Within r²SCAN, orthorhombic Ta2Zn (space group Fmmm, #69) (uniaxially strained by +2% along [010], zero transverse strain) is found to have a mean distance to the nearest neighbour of 2.793 Å, a shortest distance from Ta to its first shell of neighbours of 2.793 Å and a longest distance from Ta to its first shell of neighbours of 3.564 Å.
Within AM05, monoclinic W2O5 (tungsten(V) oxide) (space group C2/c, #15) is found to have a computed band gap of 0.00 eV.
Within GGA-PBEsol, Cr5B3 (space group I4/mcm) (-0.75% biaxial strain in the (001) plane) is found to have a density of states within about 0.4 eV of the Fermi level of 0.792 states/eV per atom, an energy relative to the unstrained cell of 2.008 meV/atom and a mean in-plane stress, positive in tension of -4.756 GPa.
monoclinic CoPS (cobalt phosphosulphide) (space group P21/c, #14) was studied in PET-OMat-S (machine-learned potential), where its volume equals 13.6 Å³/atom.
tetragonal CrNi6Sb (space group P4/mmm, #123) (+1.6% [110] uniaxial strain) was studied in MACE-MPA-0 (machine-learned potential), where its volume equals 12.2 Å³/atom.
double perovskite MgLa2GeO6 ((0001) plane strained biaxially by -3%, remaining dimensions unchanged) was studied in GGA-PBEsol (remark: doubtful), where its hole mass (harmonic mean over directions) equals 1.681 m_e.
cubic Fe2CoSn (space group F-43m, #216) was studied in PET-OMat-S (machine-learned potential), where its bulk modulus equals 143 GPa.
Within optB88-vdW, rhombohedral HfZrMoSe6 (space group R3, #146) (remark: doubtful: it includes the strain energy of another functional's geometry) is found to have a formation energy of -1.05 eV/atom.
Within r²SCAN, α-dimagnesium tricarbide (biaxial ε_∥ = +2%, (001) plane) is found to have a computed band gap of 1.76 eV.
Within optB86b-vdW, hexagonal Rb4KNaSb2 (space group P-6m2, #187) is found to have a formation energy of -0.44 eV/atom.
Fe2P2O7 (space group P21/c) was studied in r²SCAN (remark: doubtful), where its mean electron effective mass equals 7.49 m_e.
hexagonal Ca3Ta2O3Te4 (space group P63, #173) was studied in HSE12s (remark: doubtful: the average over energy may be far from the value at the Fermi level itself, and can even change the other way), where its density of states within about 0.4 eV of the Fermi level equals 0.271 states/eV per atom.